Simulation summary

AgCu2AsTe4 in I-4, (110) surface by r²SCAN → surface formation energy 0.28 J/m²
Cu2 Sn1 Th2 in P4/mbm by r²SCAN+rVV10 → ΔEf -0.38 eV atom⁻¹